DFT results

compound, space group, case, functional, remark, result
4H-silicon carbide, P6₃mc, "complex formed by a nitrogen-on-carbon substitution and a chlorine-on-carbon substitution (N_C–Cl_C), 4H polytype, charge +1, spin 1/2, on the hexagonal site of C and the hexagonal site of C, about C1 symmetry, nucleus: Cl with 3 Si at 2.21 to 2.43 Å, part of the defect, 2.43 Å from the atom with the most spin", HSE06, the isotropic part lacks core polarization; in a test radical the isotropic part was over 25% off the all-electron value, isotropic ³⁵Cl hyperfine coupling a 49.7 MHz; axial ³⁵Cl hyperfine coupling b (A∥ = a + 2b) 2.00 MHz
"Si₀.₅Ge₀.₅(100)-(2×1) surface, each dimer atom capped by one Cl", -, "etch step Cl(g) → Cl (on the site's own Ge), with none of the surface's bonds parted, though Ge-Ge is stretched to 3.0 Å (the first reaction of Cl• near the Ge-Si dimer bond of (*Ge)2(*SiCl)GeCl), site Ge initially bonded to Cl (2.16 Å), Ge (2.44 Å), Ge (2.45 Å) and Si (2.47 Å), 1.22 nm² cell", rev-vdW-DF2//r2SCAN+rVV10, not checked against measurements; one random arrangement of the alloy; without the halogen atom's spin-orbit coupling, adsorption energy before reaction (negative if bound) -0.36 eV
diffusion of the pair of substitutional S and a vacancy on Si sites in bulk C54 TiSi2, -, -, RPBE, the same calculation in r2SCAN missed its lab check, migration barrier 0.88 eV
Si on Ru's site in amorphous Ru50Zr50, -, mean over sites, r2SCAN, a learned potential made the glass, Bader charge of Si -0.81 e; Bader volume of Si 18.6 Å³; magnetic moment of Si 0 μB; distance from Si to its nearest atom 2.51 Å
CH₃CH₂NH₂ adsorbed on CoSi₂(110) exposing both Co and Si atoms, -, -, r2SCAN+rVV10//rev-vdW-DF2, the same calculation in rev-vdW-DF2 missed its lab check on binding energies, harmonic free energy of adsorption at 10 Pa (200 °C) -0.07 eV; harmonic free energy of adsorption at 10 Pa (300 °C) 0.19 eV; harmonic free energy of adsorption at 10 Pa (400 °C) 0.44 eV
HfSe₂-supported ZrSSe layer (Se-Zr-S bottom to top) in the registry halfway between AbC AcB and AbC BaC, -, "atomic planes listed from the bottom, A/B/C for anions, layers strained to share one in-plane unit cell", LDA, "not checked against measurements; rough, as the gap is nearly or fully closed", energy relative to AbC AcB stacking 13.03 meV per unit cell; interlayer spacing between the facing atomic planes 3.040 Å; electrostatic potential step (vacuum above minus below) 19.9 mV
zinc-blende gallium arsenide, F4̄3m, "sodium-on-gallium substitution (Na_Ga), charge -1, spin 1/2, about C3v symmetry, nucleus: Na with 4 As at 2.65 to 2.68 Å, part of the defect, 2.68 Å from the atom with the most spin", r2SCAN on HSE06 geometries, the isotropic part lacks core polarization, isotropic ²³Na hyperfine coupling a 11.8 MHz; axial ²³Na hyperfine coupling b (A∥ = a + 2b) 8.46 MHz
wurtzite gallium nitride, P6₃mc, "interstitial iridium (Irᵢ), charge 0, spin 1/2, about Cs symmetry, nucleus: Ga with 4 N at 1.91 to 2.06 Å and 1 Ir at 2.43 Å, 2.43 Å from the atom with the most spin, mean of 2 alike", DD-PBE0 on HSE06 geometries, the isotropic part lacks core polarization, isotropic ⁶⁹Ga hyperfine coupling a -91.6 MHz; axial ⁶⁹Ga hyperfine coupling b (A∥ = a + 2b) 4.80 MHz
reaction Al(Me-amd)I* → AlI* + Me-amd* on Al-terminated Ni2Al3(10-11), -, "Me-amd: N,N'-dimethylacetamidinate", optB88-vdW//rev-vdW-DF2, this method puts whole depositions too far uphill, reaction energy (each species adsorbed separately) 0.11 eV
formation of Al(CH₃)₂* and H* from AlH(CH₃)₂* on the Al/Ir-terminated IrAl(110) slab with PF₃ preadsorbed at a surface density of 2.9 nm⁻², -, surface cell area 1.02 nm², harmonic transition-state theory on RPBE//rev-vdW-DF2, "no saddle, as the path falls straight to the products", "log10 of the reaction probability per collision from the gas (300 °C, if the layer doesn't block it) 0.0"
amorphous gallium-zinc oxide (1:5 Ga:Zn), -, "Zn atom (with a share of the trapped electrons; neighbours O at 1.89 and 1.93 Å; nearest metal Ga at 2.45 Å; 1.57 Å from the defect) at an O vacancy (charge 0; the missing O was bonded to 1 Ga and 2 Zn; nearest metals Zn at 1.6 Å, Zn at 1.6 Å, Ga at 1.6 Å, Zn at 3.2 Å and Zn at 3.4 Å)", r2SCAN, a learned potential made the glass, gain of s electrons in the atom's sphere (relative to the same atom without the defect) 0.10
Si2Cl6 adsorbed on amorphous HfO2 with 6.7 F per nm², -, "coverage 0.84 per nm², intact", r2SCAN+rVV10, "not checked against measurements; one small patch, and a learned potential made the glass; the surface is metastable, as it has a lower form; at best metastable, as a reacted form is lower in r2SCAN+rVV10", adsorption energy (negative if bound) -1.09 eV